{"compound": "trilithium vanadate", "space_group": "Pmn2_1", "system": "ion: H, by: interstitial, directions: 3", "method": "a search for hops corrected in HSE06 (with a learned potential, which alone relaxed some or all structures)", "energy barrier for interstitial hydrogen migration in three dimensions with the HSE06 hybrid functional [eV]": 0.39}